First-principles data

Calculations on the band of the O-H stretch of hydrogen-bonded OH bonded to two Al and Hf (one mode per cell) at the reacting site after the step O-H* + O-Hf(OH)3* → (O)2Hf(OH)2* + H2O (earlier: HfCl4 binds at O-H and loses Cl as HCl, then H2O replaces the grafted group's Cl with OH, releasing HCl (three times)) on surface-hydroxylated α-Al₂O₃(0001) with bridge-bonded OH at an areal density of 15.3 nm⁻² (1.4 nm² surface cell) with rev-vdW-DF2 (remark: the product may have lower forms) yield a mean internuclear distance r of the bonds taking part in the stretch of 0.993 angstrom.
With r2SCAN ΔSCF, we obtain for a Zn atom (neighbours O at 1.93, 2.03, 2.31 and 2.31 Å; H at 1.61 Å; nearest metal In at 3.16 Å; 1.61 Å from the defect) at an O vacancy with one H 3.5 Å away (charge -1; as H on metal; the missing O was bonded to 3 In and 1 Zn; the metals nearest to the vacant site are In at 1.9 Å, In at 2.2 Å, In at 2.2 Å, In at 2.4 Å and Zn at 2.9 Å) in amorphous In-Ga-Zn oxide (In:Ga:Zn = 4:2:3) (remark: not checked against measurements; a learned potential made the glass; it may ionize in a larger cell; metals trap two of the electrons, and in HSE06 such forms are almost never as stable as charge +1; without the cell's charged background, about 0.2 eV higher per unit of positive charge) a XPS chemical shift ΔEb of the Zn 2p level relative to its mean in the defect-free film of -0.34 eV.